Ga3AlP2As2 (Cm), (010) surface, 9.8 Å film / PBEsol / conduction band minimum below the vacuum level 4.45 eV
GaSe, As substituting for Se in a sheet, 5.56% As / HSE06@PBE / conduction band minimum below the vacuum level 5.33 eV